Calculated properties

Formula  Symmetry  Theory  Result
Ag1 Cl6 Ir1  C2  r2SCAN with spin–orbit coupling  orbital moments (spins along [0.72 0 1], Ag) 0.036 μB; orbital moments (spins along [0.72 0 1], Ir) 0.144 μB; orbital moments (spins along b, Ag) 0.030 μB; orbital moments (spins along b, Ir) 0.142 μB
Li2Cr3PaN6  C2/m  DFT-r2SCAN  net magnetic moment 0.09 μB per atom
BaMg2Ag3  Cmcm  DFT-r2SCAN  mean Bader basin volume (Ba) 30.9 Å³; mean Bader basin volume (Mg) 8.3 Å³; mean Bader basin volume (Ag) 34.3 Å³
Ir1 La1 O1 P1  P4/nmm  DFT-r2SCAN  field gradient Vzz (O) 1.31 ×10²¹ V/m²; field gradient's asymmetry (O) 0.00; quadrupole coupling size (O) 0.810 MHz; highest NQR line (O) 0.243 MHz